DFT results

| formula | system | theory | remark | result |
|---|---|---|---|---|
| aminated monoclinic HfO2(001) with 3.8 × 10¹⁴ cm⁻² bridging NH2 and 3.8 × 10¹⁴ cm⁻² bridging OH | MoO2Cl2 adsorbed on a full inhibitor layer of aniline (bound by aniline + NH2* → C6H6N* + NH3; 3.8 per nm²), surface cell area 1.06 nm² | HSE06-D3(BJ)//r2SCAN+rVV10 | not checked against measurements; the slab has a lower form | molecular adsorption energy (negative if bound) -0.72 eV |
| α-cristobalite SiO2(101) with 4.9 OCH3 per nm² | MoOCl4 adsorbed, 1.63 nm² cell, gas at 10 Pa | transition-state theory on ωB97M-V//r2SCAN+rVV10 | not checked against measurements | log10(θ) at adsorption-desorption equilibrium for the intact molecule, 250 °C, reactions ignored -6.5 |
| clean TiN(100) | reaction [C6H6N]* + NiCp2 → C5H5* + [C6H6N]Ni(C5H5) (NiCp2 = bis(cyclopentadienyl)nickel) at a full inhibitor layer of aniline (bound by aniline → C6H6N* + ½ H2; 4.5 per nm²), surface cell area 1.78 nm² | optB88-vdW//r2SCAN+rVV10 | not checked against measurements; a structure isn't fully relaxed; from a constrained structure, not a true saddle | transition-state energy relative to the separated reactants 3.89 eV |
| a-WO3 surface (4.1 OH nm⁻²) representing the native oxide of tungsten | reaction O-H* + MoCl5 → O-MoCl4* + HCl at a full inhibitor layer of acetic acid (bound by AcOH + OH* → C2H3O2* + H2O; 3.4 per nm²), less one molecule per cell,, surface cell area 1.46 nm² | optB88-vdW//r2SCAN+rVV10 | not checked against measurements; an unconfirmed saddle; may be too low, as electrons probably enter the slab's coarsely sampled conduction band; one patch of a glass that a learned potential made | transition-state energy relative to the separated reactants 0.16 eV; activation energy E_a referenced to the adsorbed state 1.31 eV; transition-state energy difference between the inhibited and uninhibited surfaces (inhibited − uninhibited, each at its best site) 0.54 eV |
| Si(100)-(2×1), with one OH and one H on each dimer, and every OH on the same side of the row | tetrakis(ethylmethylamido)hafnium adsorbed, 1.18 nm² cell, gas at 10 Pa | transition-state theory on rev-vdW-DF2//r2SCAN+rVV10 | not checked against measurements; crowded by its periodic images | log10(θ) at adsorption-desorption equilibrium for the intact molecule, 250 °C, reactions ignored -7.9 |
| clean iridium (111) surface | reaction MoO2Cl2 → MoO2Cl* + Cl* at a full inhibitor layer of aniline (bound by aniline → aniline*; 1.3 per nm²), less one molecule per cell,, 1.59 nm² slab cell, gas phase at 10 Pa | transition-state theory on r2SCAN+rVV10 | not checked against measurements; an unconfirmed saddle; with estimated vibrations | Arrhenius activation energy for reaction from the adsorbed state (400 °C) 0.61 eV; log10 of the frequency factor for reaction of the adsorbed molecule in s⁻¹ at 400 °C 13.2; log10 of the forward rate constant from the adsorbed state (s⁻¹) at 400 °C 8.7; log10 of the reverse rate constant in s⁻¹ at 400 °C 6.5; log10 of the gross forward rate per site in s⁻¹ at 400 °C, not corrected for the reverse reaction 4.2 |
| clean ruthenium (0001) surface | tricarbonyl(trimethylenemethane)ruthenium adsorbed on a full inhibitor layer of butanoic acid (bound by nPrCOOH → C4H7O2* + ½ H2; 6.3 per nm²), less one molecule per cell,, surface cell area 1.57 nm² | r2SCAN+rVV10 | - | minimum O(molecule)–H(inhibitor) distance 2.55 Å; precursor Ru height above the top non-hydrogen atom of the undisturbed layer 3.5 Å; Q_Bader(adsorbate) -0.01 e |
| amorphous Al2O3 with 7.2 OH/nm² | reaction O-H* + SiH4 → O-SiH3* + H2, 1.11 nm² slab cell, gas phase at 10 Pa | transition-state theory on optB88-vdW//r2SCAN+rVV10 | r2SCAN+rVV10 missed its lab check on sticking probabilities; a higher saddle may lie on the way; an unconfirmed saddle; an upper limit; from a constrained structure, not a true saddle; includes a surface proton's move; one patch of a glass that a learned potential made; other bonds change too; the slab has a lower form | common logarithm of the net per-site reaction rate in s⁻¹ at 150 °C, competition from other reactions ignored -3.1; common logarithm of the net per-site reaction rate in s⁻¹ at 250 °C, competition from other reactions ignored -2.3; common logarithm of the net per-site reaction rate in s⁻¹ at 350 °C, competition from other reactions ignored -1.7; common logarithm of the net per-site reaction rate in s⁻¹ at 450 °C, competition from other reactions ignored -1.3 |
| bare W(110) | reaction Ru(tmm)(CO)3 → C7H5O3Ru* + H* (by C-H scission; Ru(tmm)(CO)3 = tricarbonyl(trimethylenemethane)ruthenium) at a full inhibitor layer of acetylacetone (enol) (bound by Hacac → C5H7O2* + ½ H2; 2.7 per nm²), 1.48 nm² cell, gas at 10 Pa | transition-state theory on optB88-vdW//r2SCAN+rVV10 | not checked against measurements; an unconfirmed saddle; assumes that the H is carried off; the top may be a constrained point on the way into the layer; with estimated vibrations | common logarithm of the net per-site reaction rate in s⁻¹ at 150 °C, competition from other reactions ignored -25.6; common logarithm of the net per-site reaction rate in s⁻¹ at 250 °C, competition from other reactions ignored -21.4; common logarithm of the net per-site reaction rate in s⁻¹ at 350 °C, competition from other reactions ignored -18.5 |
| amorphous Si3N4 with 4.3 NH2 and 4.3 NH per nm² | MoO2Cl2 adsorbed on a full inhibitor layer of octylphosphonic acid (bound by OctPO3H2 + NH2* → PC8H18O3* + NH3; 4.3 per nm²), 1.16 nm² cell | r2SCAN+rVV10 | one patch of a glass that a learned potential made; the slab has a lower form | minimum Mo(molecule)–H(inhibitor) distance 3.02 Å; precursor Mo height above the top non-hydrogen atom of the undisturbed layer 0.4 Å; Q_Bader(adsorbate) -0.01 e |
| bare c-TaN(100) (distorted) | reaction Ru(EtCp)(dmpd) → Ru(EtCp)* + dmpd* (Ru(EtCp)(dmpd) = (2,4-dimethylpentadienyl)(ethylcyclopentadienyl)ruthenium), surface cell area 1.54 nm² | RPBE//r2SCAN+rVV10 | r2SCAN+rVV10 missed its lab check on barriers; a higher saddle may lie on the way; a structure isn't fully relaxed; an unconfirmed saddle; its electronic state is in doubt; the ideal slab's distortion is peculiar to this cell | transition-state energy relative to the separated reactants 1.08 eV |
| clean platinum (111) surface | reaction MoCl5 → MoCl4* + Cl* at a full inhibitor layer of butanethiol (bound by BuSH → C4H9S* + ½ H2; 5.4 per nm²), 1.67 nm² slab cell, gas phase at 10 Pa | transition-state theory on rev-vdW-DF2//r2SCAN+rVV10 | not checked against measurements; an unconfirmed saddle; each molecule is taken to wait as the bound ion; includes a rearrangement of the surface; the adsorbed precursor is ionized, so this holds only at about one per cell; the inhibitors move aside, over an unknown barrier; with estimated vibrations | log10 of the forward rate constant from the adsorbed state (s⁻¹) at 400 °C -6.9 |
| clean molybdenum (110) surface | reaction MoF6 → MoF4* + F* + F* at a full inhibitor layer of pyridine (bound by pyridine → C5H4N* + ½ H2; 4.6 per nm²), less one molecule per cell,, surface cell area 1.54 nm² | r2SCAN+rVV10 | not checked against measurements; an unconfirmed saddle; the inhibitors move aside, over an unknown barrier | transition-state energy relative to the separated reactants -3.14 eV |
| clean copper (111) surface | reaction Ta(NtBu)(NMe2)3 → Ta(NtBu)(NMe2)2* + NMe2* (Ta(NtBu)(NMe2)3 = (tert-butylimido)tris(dimethylamido)tantalum) at a full inhibitor layer of butanethiol (bound by BuSH → C4H9S* + ½ H2; 6.1 per nm²), less one molecule per cell,, surface cell area 1.48 nm² | r2SCAN+rVV10 | a surface atom is drawn up, over an unknown barrier; an inhibitor lifts off the surface, over an unknown barrier; an unconfirmed saddle; includes a rearrangement of the surface; the inhibitors move aside, over an unknown barrier | Bader net atomic charge of the reacting Cu at the saddle point 0.43 e; Bader net atomic charge of the reacting Ta at the saddle point 2.38 e; Bader net atomic charge of the reacting N at the saddle point -1.17 e |
| amorphous MoO3 with 4.1 OH per nm² (a model of molybdenum's native oxide), carrying the product of O-H* + Mo(NtBu)2(NMe2)2 → O-Mo(NtBu)2(NMe2)* + HNMe2 | reaction Mo(NtBu)2(NMe2)* + H2 → MoH(NtBu)2* + HNMe2, 1.46 nm² slab cell, gas phase at 10 Pa | transition-state theory on HSE06-D3(BJ)//r2SCAN+rVV10 | not checked against measurements; from a constrained structure, not a true saddle; one patch of a glass that a learned potential made; with estimated vibrations | Arrhenius activation energy for reaction from the adsorbed state (250 °C) 0.99 eV; log10 of the forward rate constant from the adsorbed state (s⁻¹) at 250 °C 2.4; log10 of the reactive uptake coefficient at 250 °C -10.3 |
| clean (111) face of CoSi2 exposing a Si-Co-Si triple layer | reaction MoF6 → MoF5* + F*, surface cell area 1.10 nm² | r2SCAN+rVV10 | this method missed its lab check on barriers; a higher saddle may lie on the way; a lower path may exist; a structure isn't fully relaxed; includes a rearrangement of the surface; other bonds change too; the adsorbed molecule has a nearly broken bond; the saddle covers only part of the step; the saddle may be that of another motion | activation energy E_a referenced to the adsorbed state 0.64 eV |
| amorphous TiO2 with 4.1 OH per nm², carrying the product of O-H* + MoO2(acac)2 → O-MoO2(acac)* + Hacac | reaction MoO2(acac)* + H2 → MoHO2* + Hacac, 1.46 nm² cell | r2SCAN+rVV10 | one patch of a glass that a learned potential made; the precursor's own reaction is doubtful | newly formed Mo-H bond length in the product 1.72 Å |
| clean rhodium (111) surface | reaction [C5H14NSi]* + Ru(EtCp)2 → EtCp* + [C5H14NSi]Ru(EtCp)* (Ru(EtCp)2 = bis(ethylcyclopentadienyl)ruthenium) at a full inhibitor layer of (dimethylamino)trimethylsilane (bound by SiMe3(NMe2) → SiC5H14N* + ½ H2; 2.0 per nm²), 0.99 nm² slab cell, gas phase at 10 Pa | transition-state theory on r2SCAN+rVV10 | not checked against measurements; crowded by its periodic images; from a constrained structure, not a true saddle; r2SCAN+rVV10's magnetism here may be an artefact; the final products' energy is unknown; with estimated vibrations | common logarithm of the net per-site reaction rate in s⁻¹ at 150 °C, competition from other reactions ignored -61.1; common logarithm of the net per-site reaction rate in s⁻¹ at 250 °C, competition from other reactions ignored -49.7; common logarithm of the net per-site reaction rate in s⁻¹ at 350 °C, competition from other reactions ignored -41.9 |
| hydroxylated monoclinic ZrO2(-111), with 4.5 bridging OH per nm², carrying the product of O-H* + Ru(cymene)(chd) → O-Ru(cymene)(chd·H)* | reaction Ru(cymene)(chd·H)* + H2 → RuH(cymene)* + chd·H2, surface cell area 1.33 nm² | r2SCAN+rVV10 | not checked against measurements | energy of the adsorbed products relative to the separated reactants 0.30 eV; reaction energy to the fully separated products, referenced to the separated reactants 1.40 eV; desorption energy E_des of the gas-phase product 1.10 eV |
| wurtzite CoO(0001) with 5.7 bridging OH per nm² (a model of cobalt's native oxide) | reaction O-H* + Ru(tmm)(CO)3 → O-Ru(CO)3(tmm·H)* (Ru(tmm)(CO)3 = tricarbonyl(trimethylenemethane)ruthenium) at a full inhibitor layer of ethanol (bound by EtOH + OH* → C2H5O* + H2O; 5.7 per nm²), less one molecule per cell,, 1.40 nm² cell | rev-vdW-DF2//r2SCAN+rVV10 | not checked against measurements; a higher saddle may lie on the way; from a constrained structure, not a true saddle; the constraint may raise the top; this method nearly closes the oxide's gap | transition-state energy relative to the separated reactants 2.37 eV; activation energy E_a referenced to the adsorbed state 2.66 eV; transition-state energy difference between the inhibited and uninhibited surfaces (inhibited − uninhibited, each at its best site) 1.93 eV |
| hydroxylated rutile SnO2 (110) slab with 4.7 terminal OH/nm² and 4.7 bridging OH/nm² | HfCl4 adsorbed, surface cell area 1.29 nm² | transition-state theory on ωB97M-V//r2SCAN+rVV10 | not checked against measurements; sensitive to the slab's thickness | activation energy for molecular desorption from the Arrhenius equation at 250 °C 2.06 eV; base-10 logarithm of the rate constant for desorption of the intact molecule in s⁻¹ at 150 °C -7.8; base-10 logarithm of the rate constant for desorption of the intact molecule in s⁻¹ at 250 °C -3.1; base-10 logarithm of the rate constant for desorption of the intact molecule in s⁻¹ at 350 °C 0.1; base-10 logarithm of the rate constant for desorption of the intact molecule in s⁻¹ at 450 °C 2.3 |